Ra2GaSbO6 (space group Fm-3m) was studied in r²SCAN, where its net spin moment equals 0.00 μB/atom.
Sr<sub>2</sub>HfTiO<sub>6</sub> (space group I4/m, tetragonal) was studied in r2SCANh, where its net spin moment equals 0.00 μB/atom.
KGaH4 (space group I41/amd) was studied in HSE06, where its net spin moment equals 0.00 μB/atom.
HfCoB<sub>4</sub> (space group Cmmm, orthorhombic) was studied in r²SCAN, where its net spin moment equals 0.00 μB/atom.
Within r2SCAN+rVV10, Ga(OH)F2 (space group P1) is found to have a net spin moment of 0.00 μB/atom.
Na3LuSb2 (space group I-42d) was studied in r²SCAN, where its net spin moment equals 0.00 μB/atom.
CuNiF4 (space group P21/c) was studied in r²SCAN, where its net spin moment equals 0.00 μB/atom.
PaB2O5 (space group I41/amd) was studied in r²SCAN, where its net spin moment equals 0.00 μB/atom.
TbAu2Al2 (space group P4/nmm) was studied in r²SCAN (remark: 4f moments left out), where its net spin moment equals 0.00 μB/atom.
Within r²SCAN, Pd<sub>6</sub>Ge<sub>2</sub>P (space group P-62m, hexagonal) is found to have a net spin moment of 0.00 μB/atom.
PbBiO<sub>2</sub>I (lead bismuth oxyiodide) (space group P2<sub>1</sub>/m, monoclinic) was studied in r²SCAN, where its net spin moment equals 0.00 μB/atom.
Within r2SCAN+U, LiMn<sub>2</sub>O<sub>4</sub> (lithium manganese oxide) (space group C2/m, monoclinic) is found to have a net spin moment of 1.00 μB/atom.
ThCr2Si2-type NpCo<sub>2</sub>Si<sub>2</sub> was studied in PBE, where its net spin moment equals 0.00 μB/atom.
Within r²SCAN, Eu<sub>2</sub>OsH<sub>6</sub> (space group Fm-3m, cubic) is found to have a net spin moment of 1.56 μB/atom.
ordered Rb<sub>1.5</sub>Li<sub>0.5</sub>S (space group P2<sub>1</sub>/m, monoclinic) was studied in r²SCAN, where its net spin moment equals 0.00 μB/atom.
Within r²SCAN, CoRuP (space group F-43m, cubic) is found to have a net spin moment of 0.00 μB/atom.